Computed values

| Crystal | Space group | Functional | Formation energy from the elements [eV per atom] |
|---|---|---|---|
| Sr₂Rh₂Ga₃ | C2/m, No. 12 | DFT (r2SCAN) | -0.7 |
| Ba₄CeV₃O₁₂ | Im3̄m, No. 229 | r²SCAN+U | -3.0 |
| Ca₃RhN₃ | P6₃/m, No. 176 | DFT (r2SCAN) | -0.7 |
| CaPtP | I4₁md, No. 109 | DFT (r2SCAN) | -1.3 |